CaBe2Si2 in No. 139, spin-paired calculation | r²SCAN | B_0 83 GPa